At the transition-state theory on rev-vdW-DF2//r2SCAN+rVV10 level, the reaction O-H* + HfCl4 → O-HfCl3* + HCl at a full inhibitor layer of 1,2,4-triazole (bound by triazole + OH* → C2H2N3* + H2O; 3.4 per nm²), less one molecule per cell, on amorphous SiO2 with 4.1 OH per nm² (1.45 nm² cell, gas at 10 Pa) (remark: not checked against measurements; one patch of a glass that a learned potential made; the slab has a lower form; with estimated vibrations) shows a Arrhenius activation energy of the reaction from the adsorbed state (250 °C) of 0.80 eV, a log10 of the rate constant of the reaction from the adsorbed state in s⁻¹ (250 °C) of 5.4, a log10 of the reverse rate constant in s⁻¹ (250 °C) of 6.1, a Arrhenius activation energy of desorption of the gaseous product (250 °C) of 0.32 eV, a log10 of the rate constant of desorption of the gaseous product in s⁻¹ (250 °C) of 12.5 and a log10 of the reaction probability per collision (250 °C) of -0.1.